Computed values

Calculations on tetragonal InGaAl2P4(100) in I-42m, No. 121 (13.9 Å film) with DFT-r2SCAN yield a CBM depth below vacuum of 4.08 eV.
With DFT-r2SCAN, we obtain for the (110) surface of NaTaN2 in I-42d (3.8 Å film) a CBM depth below vacuum of 2.79 eV.
With LAK, we obtain for the (010) surface of Al2BAs3 in Imm2 (11.4 Å film) a CBM depth below vacuum of 3.88 eV.
Calculations on the (001) surface of YS2 in P21/c (11.6 Å film) with DFT (LDA) yield a CBM depth below vacuum of 4.24 eV.
Calculations on orthorhombic RbKAu2(010) in Amm2, No. 38 (4.7 Å film) with DFT-PBEsol yield a CBM depth below vacuum of 1.70 eV.
With DFT-r2SCAN, we obtain for monoclinic Tl5Cl3Br2(010) in C2/m, No. 12 (6.6 Å film) a CBM depth below vacuum of 2.62 eV.
Calculations on a (100) slab of SrAl2Te4 (about 12 Å thick (on the ordered crystal's own axes)) with WC yield a CBM depth below vacuum of 3.51 eV.
With DFT-HSE06, we obtain for monoclinic Hg2As3Br(100) in C2/c, No. 15 (8.0 Å film) a CBM depth below vacuum of 3.51 eV.
Calculations on tetragonal Sr2ZnWO6(100) in I4/m, No. 87 (5.5 Å film) with DFT-PBEsol yield a CBM depth below vacuum of 1.99 eV.
Calculations on the (001) surface of alpha-cristobalite SiO2 in P41212 (10.6 Å film) with DFT-HSE06 yield a CBM depth below vacuum of 3.76 eV. As measured, SiO2 (phase not stated) has an electron affinity of 0.9 eV.
With HSE03, we obtain for an isolated sheet of monoclinic HfZrS2Se2 in C2/m, No. 12 (5 layers) a CBM depth below vacuum of 5.13 eV.
With DFT-HSE06, we obtain for monoclinic SrGaTaO5(110) in C2/c, No. 15 (10.4 Å film) a CBM depth below vacuum of 1.56 eV.
With HISS, we obtain for orthorhombic La2WN4(010) in Fddd, No. 70 (5.3 Å film) a CBM depth below vacuum of 2.87 eV.
With HISS, we obtain for rhombohedral ScCuOS(11-20) in R-3m, No. 166 (5.4 Å film) a CBM depth below vacuum of 2.83 eV.
Calculations on monoclinic SrLaCuSe3(010) in P2_1/m, No. 11 (10.3 Å film) with DFT-r2SCAN yield a CBM depth below vacuum of 3.56 eV.
With DFT-HSE06, we obtain for β-Ni2P2O7(110) (9.9 Å film) (remark: not the ground state) a CBM depth below vacuum of 3.82 eV.
Calculations on an isolated sheet of orthorhombic BiSbSe3 in Pmn2_1, No. 31 (3 layers) with HSEsol (remark: doubtful) yield a CBM depth below vacuum of 4.11 eV.
Calculations on the (11-20) surface of Li2BaCaP2 in P-3m1 (6.6 Å film) with r2SCAN+SOC yield a CBM depth below vacuum of 2.26 eV.
Calculations on an isolated sheet of monoclinic CdSbI in P2_1/m, No. 11 (1 layer) with rVV10 yield a CBM depth below vacuum of 4.93 eV.
With BLYP, we obtain for monoclinic MgCd5Te6(010) in Cm, No. 8 (6.9 Å film) a CBM depth below vacuum of 3.36 eV.
Calculations on the (10-10) surface of LiF2H in R-3m (4.3 Å film) with PBEsol+D3(BJ) yield a CBM depth below vacuum of 2.06 eV.
With r2SCAN+D3(BJ)-ATM, we obtain for tetragonal CdHgTe2(110) in I-42d, No. 122 (11.5 Å film) a CBM depth below vacuum of 4.11 eV.
With r2SCAN+rVV10, we obtain for a sheet of GeSiS3 in P21/c (2 layers) a CBM depth below vacuum of 3.55 eV.
Calculations on an isolated sheet of monoclinic CoTeI in C2/m, No. 12 (3 layers) with LDA+U yield a CBM depth below vacuum of 4.48 eV.